Simulation summary

crystal	case	functional	remark	result
(2×1)-reconstructed Si₀.₅Ge₀.₅(100) surface with every dimer atom capped by a single Cl	one impact of a neutral 25 eV Xe atom, 0° incidence, line of flight 0.53 Å from Cl located 2.0 Å above the top and 1.22 Å from Ge located at the top, surface temperature 0 K, depths relative to the host's highest atom, below positive	r2SCAN molecular dynamics	one trajectory, not a mean	projectile kinetic energy at 1.3 fs 25.02 eV; projectile kinetic energy at 11.6 fs 24.99 eV; projectile kinetic energy at 22.3 fs 24.45 eV; projectile kinetic energy at 33.4 fs 21.23 eV; projectile kinetic energy at 46.2 fs 11.72 eV; projectile kinetic energy at 67.8 fs 3.94 eV
(0001) surface of β-Si₃N₄ bearing 6.0 OH and 6.0 NH per nm²	one impact of a neutral 50 eV Ar atom, 0° incidence, line of flight 1.51 Å from a H atom sitting 1.1 Å above the top and 0.44 Å from another H atom sitting 0.5 Å above the top, T_slab = 0 K, depths below the topmost host atom (negative above)	r2SCAN molecular dynamics	one trajectory, not a mean	projectile kinetic energy at 0.8 fs 50.03 eV; projectile kinetic energy at 5 fs 49.92 eV; projectile kinetic energy at 9.2 fs 48.93 eV; projectile kinetic energy at 13.4 fs 43.63 eV; projectile kinetic energy at 18.4 fs 27.11 eV; projectile kinetic energy at 24.9 fs 13.17 eV
(100) surface of silicon, initially bare with p(2×2) buckled dimers, after addition of 13.5 fluorine atoms per square nanometer	one impact of a neutral 50 eV Ar atom, perpendicular incidence, impact site 0.1 Å from the centre of the largest hollow among the top atoms, path missing F (0.5 Å below the top) by 1.44 Å and Si (3.5 Å below the top) by 0.89 Å, slab temperature 0 K, depth origin at the host's highest atom, increasing downward	r2SCAN molecular dynamics	one trajectory, not a mean	projectile kinetic energy at 515.3 fs 0.03 eV
bare W(110) slab	one impact of a neutral 25 eV Xe atom, projectile launched perpendicular to the surface, aimed to miss top-layer tungsten by 0.87 Å and tungsten 2.1 Å deep by 0.84 Å, 0 K substrate, depths taken from the highest host atom, negative above it	r2SCAN molecular dynamics	one trajectory, not a mean	projectile kinetic energy at 60.8 fs 4.68 eV; projectile kinetic energy at 89 fs 3.31 eV; projectile kinetic energy at 137.9 fs 5.12 eV; projectile kinetic energy at 161.4 fs 5.23 eV; projectile kinetic energy at 184.9 fs 5.24 eV; projectile kinetic energy at 231.8 fs 5.19 eV
a-SiO₂ surface with 4.1 Si-CH₃ moieties per nm²	one impact of a neutral 25 eV Ar atom, incident along the normal, on a line that passes 0.98 Å from H 1.2 Å above the top and 1.54 Å from H 1.4 Å above the top, slab at 0 K, at the moment of the greatest force on the projectile	r2SCAN molecular dynamics	the total energy wasn't well conserved; one trajectory, not a mean; a learned potential made the glass	projectile's kinetic energy 6.08 eV
bare Mo(110) slab	one impact of a neutral 25 eV He atom, normally incident on a substrate at 0 K, aimed 0.1 Å off the outermost molybdenum atom, along a line 0.10 Å from top-layer molybdenum and 1.47 Å from molybdenum 2.1 Å beneath the top, depths from the outermost substrate atom, negative on the vacuum side	r2SCAN molecular dynamics	one trajectory, not a mean	projectile kinetic energy at 11.8 fs 20.97 eV; projectile kinetic energy at 13.8 fs 21.36 eV; projectile kinetic energy at 15.9 fs 21.49 eV
bare Ru(0001) slab	one impact of a neutral 50 eV Ar atom, projectile launched perpendicular to the surface, aimed to miss top-layer ruthenium by 0.77 Å and ruthenium 2.0 Å deep by 1.30 Å, 0 K substrate, depths taken from the highest host atom, negative above it	r2SCAN molecular dynamics	one trajectory, not a mean	projectile kinetic energy at 0.8 fs 50.02 eV; projectile kinetic energy at 5 fs 49.95 eV; projectile kinetic energy at 9.2 fs 49.73 eV; projectile kinetic energy at 13.4 fs 48.53 eV; projectile kinetic energy at 17.8 fs 38.73 eV; projectile kinetic energy at 22 fs 15.73 eV
substrate-free single-layer h-BN	one impact of a neutral 25 eV H atom, at normal incidence, trajectory 0.71 Å from an outermost B and 0.73 Å from an outermost N, 0 K substrate, depths referenced to the uppermost host atom, positive downward, negative above it	r2SCAN molecular dynamics	one trajectory, not a mean	projectile kinetic energy at 0.1 fs 25.04 eV; projectile kinetic energy at 1 fs 24.98 eV; projectile kinetic energy at 2 fs 24.52 eV; projectile kinetic energy at 2.9 fs 22.60 eV; projectile kinetic energy at 3.8 fs 14.31 eV; projectile kinetic energy at 3.9 fs 12.42 eV
hydroxylated alpha-Al₂O₃(0001) (15.3 bridging OH/nm²)	one impact of a neutral 50 eV Ar atom, 0° incidence, line of flight 1.44 Å from H located 0.8 Å above the top and 0.95 Å from O located at the top, surface temperature 0 K, depths relative to the host's highest atom, below positive	r2SCAN molecular dynamics	the total energy wasn't well conserved; one trajectory, not a mean	projectile kinetic energy at 25.1 fs 21.49 eV; projectile kinetic energy at 32 fs 17.30 eV; projectile kinetic energy at 114.1 fs 0.76 eV; projectile kinetic energy at 177.3 fs 2.36 eV; projectile kinetic energy at 211.5 fs 2.98 eV; projectile kinetic energy at 260.9 fs 3.06 eV
HfO₂(-111) (monoclinic, clean surface)	one impact of a neutral 50 eV Ne atom, perpendicular incidence, aimed 0.1 Å off the highest Hf atom, path 1.69 Å from O (at the top) and 0.10 Å from Hf (0.9 Å below the top), substrate at 0 K, at maximum force on the projectile	r2SCAN molecular dynamics	the pseudopotentials make the closest collision's repulsion too high; the total energy wasn't well conserved; one trajectory, not a mean	projectile's kinetic energy 0.62 eV
bare a-InGaZnO₄	one impact of a neutral 5 eV H atom, normal incidence (θ = 0°), target point 0.1 Å from the highest In atom, passing 1.69 Å from O at top level and 0.10 Å from In 1.2 Å beneath the top, slab held at 0 K, depth below the uppermost host atom (negative values above it)	r2SCAN molecular dynamics	one trajectory, not a mean; a learned potential made the glass	projectile kinetic energy at 12.4 fs 4.84 eV; projectile kinetic energy at 14.5 fs 4.81 eV; projectile kinetic energy at 16.6 fs 4.75 eV